Computed values

Crystal & System & Method & Remark & Cl–P bond length [Å] & Vertical offset Δz from the highest non-H atom of the pre-adsorption surface [Å] \\
\hline
bare NiSi(010), in the setting Pnma, whose b is the shortest axis & Cl atom (in Cl2P; bonded to P) of reacted PCl3 (split into Cl2P (on Ni and Si) and Cl (on Si)), coverage 0.89 per nm² & r2SCAN+rVV10 & the thin slab distorts; the surface is metastable, as it has a lower form; other products may be lower & 2.06 & 3.3 \\